DFT (r2SCAN) gives Na3TmSi2O7 (P63) an average electron effective mass of 0.52 mₑ. r²SCAN+rVV10 predicts that RbTl2InCl4 (P2/m) has an average electron effective mass of 0.41 mₑ. r²SCAN+rVV10 gives ZnHSe (C2/m) an average electron effective mass of 0.24 mₑ. DFT (r2SCAN) gives AgCrSe2 (P-3m1) an average electron effective mass of 0.33 mₑ. r²SCAN+U predicts that Sr2InUO6 (P2_1/c) has an average electron effective mass of 2.40 mₑ. DFT (r2SCAN) gives PtRhF6 (P-1) an average electron effective mass of 5.70 mₑ. r²SCAN+U predicts that AgCr2O6 (P-1) has an average electron effective mass of 5.10 mₑ. r²SCAN+rVV10 predicts that C12H14I2N2O8 (P-1) has an average electron effective mass of 3.80 mₑ. r²SCAN+U+rVV10 gives LiMnI3 (C2/m) an average electron effective mass of 3.40 mₑ. DFT (r2SCAN) gives LiGd2RuO6 (P2_1/c) an average electron effective mass of 4.00 mₑ. DFT (r2SCAN) gives BaB2Se6 (Cmce) an average electron effective mass of 1.40 mₑ. DFT (r2SCAN) predicts that CsMn4As3 (P4/mmm) has an average electron effective mass of 1.40 mₑ. r²SCAN+rVV10 predicts that CsBiCdCl6 (P312) has an average electron effective mass of 1.60 mₑ. r²SCAN+rVV10 gives C8H6BrNS2 (P2_1) an average electron effective mass of 7.40 mₑ. r²SCAN+rVV10 predicts that CsHoCdTe3 (Cmcm) has an average electron effective mass of 0.53 mₑ. r²SCAN+rVV10 gives C17H11NO (Pc) an average electron effective mass of 7.90 mₑ.